Computed values

formula  space group  case  functional  total spin moment ms of the cell [μB]  maximum local spin moment [μB]
trigonal Cl6NiRb2Zn  P-3, trigonal  Cs atom occupying a Rb lattice site (Cs_Rb), 1 in 6  PBEsol  6  1.417